Calculated properties

We ran r2SCAN meta-GGA on Y4PtSe3 (Cmmm, No. 65) and found that its worst-axis ρ0λ is 32.9 ×10⁻¹⁶ Ω m².
When La4Ir2Pd (C2/m) is calculated with r2SCAN meta-GGA, the shear modulus G is 17.1 GPa, the Young's modulus of elasticity is 46.3 GPa, the Poisson's ratio is 0.36, the theoretical density is 8.42 g/cm^3, the B is 52.2 GPa and the elastic anisotropy (universal index) is 0.32.
We ran r²SCAN+rVV10 on Ca2MgI6 (P-31m, No. 162) and found that its electron density-of-states effective mass is 1.4 mₑ, its CB effective density of states at 300 K is 4.1e+19 cm⁻³, its spacing of the two lowest CBs is 0.48 eV, its mh* is 0.93 mₑ, its DOS effective mass m*_DOS (holes) is 1.4 mₑ and its effective valence band density of states (300 K) is 4e+19 cm⁻³.
We ran r²SCAN+rVV10 on ordered Ga0.2Al0.8Sb (Imm2, No. 44) and found that its shear modulus G is 32.7 GPa, its Young's modulus of elasticity is 82.4 GPa, its Poisson's ratio is 0.26, its theoretical density is 4.50 g/cm^3, its B is 57.1 GPa and its elastic anisotropy (universal index) is 0.46.
We ran r2SCAN meta-GGA on Zr2TiN3 (Immm, No. 71) and found that its Zr 4d electron count per atom (filled states) is 2.4, its occupied Zr 4d band centre relative to EF is -4.48 eV, its Ti 3d electron count per atom (filled states) is 2.5, its occupied Ti 3d band centre relative to EF is -3.41 eV, its N 2p electron count per atom (filled states) is 4.2 and its occupied N 2p band centre relative to EF is -5.30 eV.
When K2CmCl5 (Pnma) is calculated with r²SCAN+rVV10, the closest curium–chlorine separation is 2.73 Å and the NN K–Cl separation is 3.11 Å.
When YCoZn (C2/m, No. 12) is calculated with r2SCAN meta-GGA, the net magnetization is 0.3 μB per atom.
When MgCo2Ge (Fm-3m, No. 225) is calculated with r2SCAN meta-GGA, the optical reflectivity R at 450 nm is 46 %, the optical reflectivity R at 550 nm is 56 %, the optical reflectivity R at 633 nm is 55 % and the optical reflectivity R at 650 nm is 55 %.
When EuHg (Pm-3m) is calculated with r2SCAN meta-GGA, the interband contribution to ε2 at 0.5 eV is 47, the interband contribution to ε2 at 0.75 eV is 54, the interband contribution to ε2 at 1 eV is 36, the interband contribution to ε2 at 1.25 eV is 26, the interband contribution to ε2 at 1.5 eV is 17 and the interband contribution to ε2 at 2 eV is 12.
When C14H14CdO8 (P-1, No. 2) is calculated with r²SCAN+rVV10, the V/N is 9 Å³/atom.
We ran r2SCAN meta-GGA on NiCuZn2 (P4/mmm, No. 123) and found that its V/N is 12 Å³/atom.
We ran r2SCAN meta-GGA on Li3Tm3ZrS8 (R-3m) and found that its V/N is 21 Å³/atom.
When C13H11Br2NO (P-1, No. 2) is calculated with r²SCAN+rVV10, the avg. Bader vol. (C) is 10.4 Å^3, the avg. Bader vol. (H) is 5.1 Å^3, the avg. Bader vol. (O) is 20.1 Å^3, the avg. Bader vol. (N) is 11.2 Å^3 and the avg. Bader vol. (Br) is 38.0 Å^3.
In experiments on K3NaCr2O8 (P-3m1), the refractive index is 1.7278 (hexagonal, at 589 nm, in the basal plane) and the refractive index is 1.7361 (hexagonal, at 589 nm, along c). We ran r²SCAN shifted to the HSE06 gap on K3NaCr2O8 (P-3m1, No. 164) and found that its real part of the refractive index at 589 nm with the electric field perpendicular to c is 1.89 and its real part of the refractive index for E ∥ c at 589 nm is 1.94.
We ran r²SCAN+U on Na2SrU2O7 (I4/mmm, No. 139) and found that its formation energy per atom is -3.1 eV/atom.
We ran r²SCAN+rVV10 on C16H14Cl3N3O (P-1, No. 2) and found that its average partial charge on carbon by Bader partitioning is 0.14 e, its average partial charge on hydrogen by Bader partitioning is 0.23 e, its average partial charge on oxygen by Bader partitioning is -1.26 e, its average partial charge on nitrogen by Bader partitioning is -1.01 e and its average partial charge on chlorine by Bader partitioning is -0.42 e.